MnPrO₂S [P4/mmm] by PET-OMat-S (machine-learned potential) => G_Hill 54.37 GPa, E_VRH 141.7 GPa, elastic stiffness coefficient c11 206.6 GPa, elastic stiffness coefficient c12 125.3 GPa, elastic stiffness coefficient c13 50.18 GPa, elastic stiffness coefficient c33 222.5 GPa